{"compound": "Al3GaSb4", "space_group": "P-43m", "method": "MS2", "remark": "doubtful: it includes the strain energy of another functional's geometry", "mixing energy relative to GaSb and AlSb in the F-43m structure [meV/atom]": 1.899}
{"compound": "AlGa3Sb4", "space_group": "P-43m", "method": "LDA", "remark": "doubtful: it includes the strain energy of another functional's geometry", "mixing energy relative to GaSb and AlSb in the F-43m structure [meV/atom]": 2.716}